Calculated properties

According to r2SCAN+rVV10, an individual Cu ad-atom on Cu(111) whose topmost layer has one in four atoms replaced by Ru (remark: not checked against measurements; the slab's magnetism may be an artefact; the added element's arrangement is assumed) has a hopping barrier along the easiest diffusion direction of 0.083 eV.